Computed values

Crystal	Symmetry	Functional	Remark	Mixing energy relative to RbI and RbH in the Fm-3m structure [meV/atom]
Rb4HI3	Pm-3m	DFT-LDA	doubtful: the cell and its end members may not have kept one structure	69.83